First-principles data

compound	theory	result
TiAl(101)–TiO2-ended BaTiO₃(001) (cubic perovskite structure) interface	r2SCAN+rVV10	equilibrium interface separation d_eq 1.22 Å
cubic ZrRu(110) with a δ-NbN(100) overlayer	r2SCAN+rVV10	separation work 3.29 J m-2; shortest nearest-neighbor distance across the interface 2.38 Å; contact potential difference Φ(NbN) − Φ(ZrRu) -1.07 eV